| compound | case | functional | remark | peak total electron-impact ionization cross section [Å²] |
|---|---|---|---|---|
| gaseous Ga(Me-amd) | name: (N,N'-dimethylacetamidinato)gallium | binary-encounter-Bethe (BEB) theory on Hartree-Fock orbitals with an ωB97M-V threshold | this method missed its lab check | 17.2 |